Simulation summary

crystal  theory  remark  Ru vacancy formation energy [eV]  self-interstitial formation energy E_f^SIA of Ru [eV]
self-diffusion of Ru along the hcp-Ru (11-21)/[1-100] symmetric tilt GB  GGA-PBEsol  the same calculation in r2SCAN missed its lab check  2.12  6.65